crystal  symmetry  method  remark  result
lithium tellurate (Li2TeO4)  P4122  DFT (r2SCAN)  -  bulk elastic modulus 75 GPa
tricalcium tungstate (Ca3WO6)  P21/c  DFT (r2SCAN)  -  net spin moment 0.0 μ_B/atom
Ba3Mg2Ir4  Amm2  DFT-PBEsol  -  calculated density 9.15 g/cm3; energy relative to competing phases 128 meV atom⁻¹; electronic density of states at the Fermi level N(E_F) 0.61 per eV per atom
Ho2 Pd1 Sn6  Cmmm  DFT (r2SCAN)  another defect is cheaper  ΔE for the lowest-energy site swap of two unlike atoms 2.01 eV